At the DFT-r2SCAN level, an In atom (bonded to 5 O; 3.03 Å from the defect) at interstitial H (charge -1; as a hydroxyl; nearest metals Zn at 2.4 Å, Ga at 2.5 Å, In at 2.5 Å, In at 3.0 Å and Ga at 3.2 Å) in amorphous InGaZnO_x (In/Ga/Zn molar ratio 2/2/1) (remark: not checked against measurements; a learned potential made the glass; it may ionize in a larger cell; metals trap two of the electrons, and in HSE06 such forms are almost never as stable as charge +1; without the cell's charged background, about 0.2 eV higher per unit of positive charge; with the core hole its sign may differ) shows an initial-state In 1s core-level shift (CLS) from the mean In binding energy in the defect-free film of 0.05 eV and an initial-state ΔBE(In 1s) vs. the same atom without the defect of -0.17 eV.